Simulation summary

r²SCAN on r²SCAN+rVV10 geometries gives a surface Ir atom (bonded to 9 Ir, and to F of the adsorbate; 1.3 Å below the adsorbate-free surface's top heavy atom) beside intact adsorbed hexafluorobutadiene on Ir(111) with a quarter monolayer of O adsorbed at fcc hollows in a (2×2) pattern (adsorbate coverage of 0.98 per nm²) (remark: at best metastable, as a reacted form is lower; a bond of the surface opens) a ground-state QTAIM charge of Ir of 0.12 e and an atoms-in-molecules (AIM) charge on Ir with the core vacancy present and its charge counted of -0.05 e.